Simulation summary

Crystal  Space group  System  Method  Rate at which polar phonons scatter electrons in the pure crystal at 300 K [per ps]  Seebeck coefficient with 10¹⁹ electrons per cm³ at 300 K by AMSET [μV/K]
ZrSe₂S  P2₁/m  temperature: 300, bands: hse06, carriers: electrons, doping: 19  AMSET (r2SCAN's bands fitted to HSE06's, with spin-orbit coupling)  30.4  -253